1. cubic CeMg$_{16}$Si$_{7}$O$_{32}$ (P$\bar{4}$3m, No. 215): r²SCAN0 enthalpy of formation -3.1 eV atom⁻¹
2. orthorhombic Ti$_{3}$CuO (Cmcm, No. 63): DFT (r2SCAN) elongation of the equilibrium crystal shape 1.07, flatness of the equilibrium crystal shape 1.05, fraction of the Wulff shape covered by the predominant {hkl} family 33 %, area-weighted mean surface energy from the Wulff construction 2.05 J m⁻², E$_{f}$ of a 5 nm nanoparticle -1.037 eV atom⁻¹, sphericity of the equilibrium crystal shape 0.95
3. SrSnGe (Pnma): r²SCAN+rVV10 magnetic moment per atom 0.0 Bohr magnetons per atom
4. Sr2Be2O3Te (R32): hybrid DFT (HSE06) computed smallest direct band-gap energy E$_{g}$,dir 3.76 eV, computed electronic band gap E$_{g}$ with SOC included 3.51 eV, density 4.07 g/cm³, energy relative to the most stable decomposition products 4 meV per atom
5. tetragonal Ac$_{3}$Co$_{2}$Ni$_{4}$B$_{6}$C$_{3}$ (I4/mmm, No. 139), (114) slab, spin-restricted: DFT (PBEsol) surface formation energy 1.4 J m⁻²
6. monoclinic Nb$_{3}$O$_{7}$ (P2$_{1}$/m, No. 11), (100) slab: r²SCAN+rVV10 surface formation energy 0.6 J m⁻²
7. monoclinic Sc$_{5}$HfN$_{4}$ (C2/m, No. 12), (100) slab: DFT (r2SCAN) vacuum work function 2.6 eV
8. tetragonal ZnAl$_{2}$Te$_{4}$ (P$\bar{4}$2$_{1}$m, No. 113): derived from HSE06, and from the study of doping limits (r²SCAN, against HSE06's band edges) energy span from the hole-doping limit to the electron-doping limit 0.90 eV
9. triclinic Hf$_{2}$Ta$_{4}$Rh$_{5}$Ir$_{2}$Sb$_{7}$ (P1, No. 1): DFT (r2SCAN) energy relative to the most stable decomposition products 17 meV per atom, E$_{coh}$ per atom 5.88 eV atom⁻¹
10. RbTaNb2O8 (#1), (1 0 0) surface plane: r²SCAN+rVV10 electron affinity (semilocal DFT) 4.17 eV, ionisation energy I at the semilocal level 7.09 eV
11. orthorhombic HgSn$_{15}$S$_{16}$ (Cmc2$_{1}$, No. 36), H interstitial: the study of a defect (r²SCAN+rVV10, against HSE06's band edges) defect formation energy at mid-gap under the most favorable growth conditions 0.70 eV
12. tetragonal Hf$_{11}$TiN$_{16}$ (P$\bar{4}$, No. 81): r²SCANh computed bandgap 1.7 eV
13. hexagonal Ni$_{2}$P: r²SCAN+rVV10 enthalpy of formation -0.5 eV atom⁻¹; vs observed: formation enthalpy = -44 kcal/mol, or -0.636 eV/atom (298 K)
14. LaScSe3 (Pnma): r²SCAN+rVV10 mean atomic volume 26 A^3/atom
15. orthorhombic PtTi$_{5}$O$_{12}$ (P2$_{1}$2$_{1}$2, No. 18): hybrid DFT (HSE06) computed bandgap 2.8 eV
16. orthorhombic Mg$_{2}$In$_{2}$O$_{5}$ (Pbam, No. 55): DFT (r2SCAN) rigidity modulus 80 GPa, elastic modulus 206 GPa